DFT results

Compound; System; Functional; Remark; Result
hydroxylated monoclinic HfO2(001), with 7.6 bridging OH per nm²; F atom (bonded to Hf of the surface) of reacted F2 (split into 2 × F (on Hf)), coverage 0.95 per nm²; PBEsol ΔSCF on r2SCAN+rVV10 geometries; "not checked against measurements; other products may be lower"; core-level F 1s binding-energy shift (relative to F bonded to F in gaseous F2) -8.21 eV
Al(111) (clean surface); "F atom (in F5W; bonded to W, and to Al of the surface; one of 3 alike) of the adsorbed product of the step WF6 → WF5* + F*, coverage 0.91 per nm²"; r2SCAN ΔSCF on r2SCAN+rVV10 geometries; "not checked against measurements; the product may have lower forms"; "core-level F 1s binding-energy shift (relative to F bonded to W in gaseous WF6, after adding the adsorbate-free surface's work function) -3.89 eV; initial-state part of the F 1s shift (relative to F bonded to W in gaseous WF6, after adding the adsorbate-free surface's work function) -1.31 eV; final-state (screening) part of the F 1s shift (relative to F bonded to W in gaseous WF6, after adding the adsorbate-free surface's work function) -2.58 eV"